Computed values

| compound | symmetry | system | method | result |
|---|---|---|---|---|
| rhombohedral NiPd | R3̄m, #166 | - | DFT-LDA | electronic density of states near the Fermi level (within about 0.2 eV) 1.630 states/eV per atom; Fermi velocity averaged over the Fermi surface 2.923 10⁵ m/s; largest on-site spin moment 0.769 μB |
| tetragonal CoPtGeSi | P4mm, #99 | - | GGA-PBEsol | formation enthalpy -0.37 eV per atom |
| orthorhombic Ga₂AlB₃As₆ | Amm2, #38 | - | PBE+D3(BJ) | formation enthalpy 0.71 eV per atom |
| Cu2InAlTe4 | I-4 | - | GGA-PBEsol | theoretical energy band gap 0.56 eV |
| tetragonal MnCoPt₃Pd₃ | P4̄m2, #115 | -3.6% uniaxial strain along [001], other dimensions held | GGA-PBE | mean distance to the closest neighbouring atom 2.700 Å; shortest center-to-vertex distance in the Mn coordination polyhedron 2.729 Å; longest Mn–neighbour distance in the first coordination sphere 2.755 Å |
| tetragonal RbInZr₂O₆ | I4̄2m, #121 | at 2 GPa | MACE-MPA-0+D3(BJ) (machine-learned potential) | lowest zone-center optical phonon frequency (negative if imaginary) -136.8 cm^-1 |
| tetragonal TaTiC₂ | P4/mmm, #123 | - | GGA-PBE | V/N 10.8 Å^3/atom |
| trigonal Al₃SbAs₂ | P3m1, #156 | - | GW (G0W0@PBE) | theoretical smallest valence-to-conduction band gap at the same k-point 1.365 eV |